DFT results

* LuNbS4 (P2/c): HSE06 ΔH_f -1.4 eV atom⁻¹
* ScPd2Zn3 (P4mm, no. 99): r²SCAN density 8.178 g/cm^3, mean NN distance 2.679 Å, unit cell dimension a 3.255 Å, lattice parameter c 8.699 Å, ⟨d⟩ from the Sc site to its 14 NNs 2.972 Å
* RbNaO (R-3m, no. 166): PBEsol (remark: doubtful: it relaxed to a cell whose proportions differ from the given one's by over 8%) elastic stiffness constant C13 2.52 GPa, elastic stiffness constant C33 2.66 GPa, elastic stiffness constant C44 1.28 GPa
* HfSe2 (Pnma): PET-MAD-S 1.6+D3(BJ) (machine-learned potential) (remark: without LO-TO splitting) maximum zone-center phonon frequency (no LO-TO splitting) 232 cm-1
* Mo2SSe2Te (Pm, no. 6), +2% (001) biaxial strain, out-of-plane dimension fixed: HSE06+D3 lowest Γ-point phonon frequency excluding acoustic modes (imaginary reported as negative) 104.0 cm-1
* Mg2CdZn2S5 (I-4m2, no. 119), -1.5% isotropic strain within the (001) plane: r²SCAN calculated band gap E_g 2.8 eV
* WPtRu (P4/nmm, no. 129): HSE06 calculated band gap E_g 0.0 eV
* β-GaN, -2.4% isotropic strain within the (001) plane: rMS-RPBEl calculated minimum direct band gap 1.741 eV; vs experiment: unstrained GaN (cubic, F-43m): band gap = 3.3 eV
* Zn2SnGeBi4 (I-4, no. 82): r²SCAN N(E) within ~0.2 eV of E_F 0.075 states/eV per atom
* Lu2CCl2 (R-3m, no. 166): SevenNet-l3i5+D3(BJ) (machine-learned potential) cell volume per atom 20 A^3/atom
* rock-salt CaO, -1.6% [110] uniaxial strain: r²SCAN density 3.410 g/cm^3, mean NN distance 2.383 Å, shortest center-to-vertex distance in the Ca coordination polyhedron 2.383 Å, longest Ca–neighbour distance in the first coordination sphere 2.405 Å, ⟨ε_⊥⟩ 0.354 %; vs experiment: unstrained CaO (cubic, Fm-3m): density = 3300 kg/m³ (293 K)
* Y3ScS8 (P1, no. 1): PBEsol average high-frequency dielectric constant 7.796, static refractive index n(0) averaged over directions 2.792
* IrPdCuGa (F-43m, no. 216), under 5 GPa pressure: HSE06 N(E) within ~0.2 eV of E_F 0.252 states/eV per atom, average Fermi velocity 7.597 10⁵ m/s
* Hf2CrN (Immm): PBEsol cell volume per atom 15 A^3/atom
* Cd2Sn2SSe3 (Pmm2, no. 25), constrained to the Pb2Sn2SSe3 lattice: r²SCAN lowest Γ-point phonon frequency excluding acoustic modes (imaginary reported as negative) -153.7 cm-1
* BaMgO2 (P4/nmm, no. 129): PBEsol (remark: doubtful: the cell is unstable against strain in DFT) elastic stiffness constant C11 106.6 GPa, elastic stiffness constant C12 169.5 GPa, elastic stiffness constant C13 41.33 GPa, elastic stiffness constant C33 175.2 GPa, elastic stiffness constant C44 40.46 GPa
* Nb7Cu (P4/mmm, no. 123): MACE-MPA-0 (machine-learned potential) ΔH_f 0.0 eV atom⁻¹
* Sc2N (P-3m1, no. 164): r²SCAN N(E) within ~0.2 eV of E_F 0.889 states/eV per atom, average Fermi velocity 2.503 10⁵ m/s, direction-averaged Drude plasma frequency 3.221 eV, ω_p (basal plane) 3.428 eV, c-axis unscreened plasma energy 2.763 eV, ρ × λ (directional average) 13.63 10⁻¹⁶ Ω m²
* MgZn4Te4Se (I-4, no. 82): PBEsol cell volume per atom 28 A^3/atom
* In4P2AsSb (P3m1, no. 156), -2% isotropic strain within the (0001) plane: GFN1-xTB (tight binding) (remark: without LO-TO splitting) maximum zone-center phonon frequency (no LO-TO splitting) 344 cm-1
* BeCd4Se5 (I-4, no. 82), under 2 GPa pressure: HSE06 calculated minimum direct band gap 2.029 eV
* Nb4Co (Fmmm, no. 69): PET-OMat-S (machine-learned potential) cell volume per atom 17 A^3/atom
* 4H-ZnS, shear strain of +6.75% between the [1-100] and [11-20] directions: B3PW91 calculated band gap E_g 3.5 eV; vs experiment: unstrained ZnS (4H, P63mc): band gap = 3.85 eV
* K2FeGeTe4 (I-42m), +1% uniaxial strain along [001]: r²SCAN+rVV10 net magnetic moment μ 0.5 Bohr magnetons per atom
* KNa2VO4 (I-42m, no. 121), under 2.5 GPa pressure: LDA+U (remark: without LO-TO splitting) maximum zone-center phonon frequency (no LO-TO splitting) 842 cm-1
* AgZn2I5 (P1, no. 1), under 1.5 GPa pressure: r²SCAN longest I–neighbour distance in the first coordination sphere 3.044 Å, volumetric change -11.93 %
* BaSrS2O8 (R-3, no. 148): HSE06 cell volume per atom 15 A^3/atom
* Cd4SnSe5 (I4/mmm, no. 139), +1% [110] uniaxial strain: HSE06 cell volume per atom 24 A^3/atom
* K2InCoO4 (Cm): LDA+U largest on-site spin moment 1.895 μ_B
* SrCaAu2Ga2 (P-3m1, no. 164), +0.75% [1-100] uniaxial strain: r²SCAN N(E) within ~0.2 eV of E_F 0.497 states/eV per atom, ΔE vs. the undeformed cell 0.387 meV per atom, uniaxial stress (tension positive) 0.786 GPa
* SrCu2O2 (I41/amd, no. 141), +1% isotropic strain within the (001) plane: PBEsol lowest Γ-point phonon frequency excluding acoustic modes (imaginary reported as negative) 54.85 cm-1, average lattice thermal conductivity at 300 K 1.926 W/m·K, in-plane (⊥ c) lattice thermal conductivity at 300 K 1.776 W/m·K, lattice contribution to the c-axis thermal conductivity at 300 K 2.225 W/m·K, isotropic average of the lattice thermal conductivity tensor at 300 K in the absence of isotopic disorder 1.932 W/m·K
* C5P4 (R3c, no. 161): B3LYP calculated band gap E_g 3.9 eV